Simulation summary

## calcium hexafluoroplatinate(IV) in R-3, Cd_Ca, 1 in 4
SevenNet-l3i5 (machine-learned potential) results
substitution energy E_sub: 5.34 eV

## TiCo4Au in F-43m, vanadium atom occupying a titanium lattice site, 1 in 4
optB86b-vdW results
remark: doubtful: it includes the strain energy of another functional's geometry
substitution energy E_sub: 1.22 eV

## TaNb2WS8 in Pmm2, Cl_S (next to 1 Nb and 2 Ta), 1 in 16
HSE06+D3(BJ) results
remark: doubtful: it includes the strain energy of another functional's geometry
substitution energy E_sub: -0.73 eV

## C15 TiCo2 in Fd-3m, Zn substituting for Ti, 1 in 8
DFT-HSE06 results
substitution energy E_sub: 0.82 eV

## Mg2Zn6S7Se in Cm, In substituting for Zn (site 1 of 6), 1 in 12
MS-B86bl results
remark: doubtful: it includes the strain energy of another functional's geometry
substitution energy E_sub: 1.71 eV

## VPtSe4, Nb substituting for V in a sheet, 1 in 6
DFT-HSE06 results
remark: doubtful: the cell isn't fully relaxed
substitution energy E_sub: -0.08 eV

## Ti2NiB2 in P4/mbm, Cu_Ni, 1 in 8
PET-OMat-S (machine-learned potential) results
substitution energy E_sub: 0.79 eV

## Sn5Ge4Si3 in Cm, Bi_Sn (next to 1 Ge and 3 Sn), 1 in 15
SG4 results
remark: doubtful: it includes the strain energy of another functional's geometry
substitution energy E_sub: 0.59 eV

## K2HgGeI6 in R3, Au_Hg, 1 in 4
PET-OMat-S (machine-learned potential) results
remark: doubtful: it relaxed to a cell whose proportions differ from the given one's by over 8%
substitution energy E_sub: 0.91 eV

## MoRu10Co in R-3, Ir substituting for Co, 1 in 4
DFT-PBEsol results
substitution energy E_sub: -0.50 eV

## Ag2CuSnSe4 in I-4, Au_Cu, 1 in 4
DFT-r2SCAN results
substitution energy E_sub: 0.76 eV

## Ti2CN in P3m1, Mo substituting for Ti (site 1 of 6), 1 in 24
r2SCAN+SOC results
remark: doubtful: it includes the strain energy of another functional's geometry
substitution energy E_sub: 2.65 eV

## SrZn2Al6 in P4/mmm, K_Sr, 1 in 4
DFT-PBEsol results
substitution energy E_sub: 1.57 eV

## NiAs-type barium monoxide in P63/mmc, Gd_Ba, 1 in 18
DFT-r2SCAN results
remark: doubtful
substitution energy E_sub: -0.37 eV

## B1 tantalum monocarbide, Pt_Ta, 1 in 16
PET-OMat-S (machine-learned potential) results
substitution energy E_sub: 4.59 eV

## TiNbCSn in P-6m2, Ga_Sn (next to 6 Nb and 6 Sn), 1 in 8
DFT (LDA) results
remark: doubtful: it includes the strain energy of another functional's geometry
substitution energy E_sub: -0.54 eV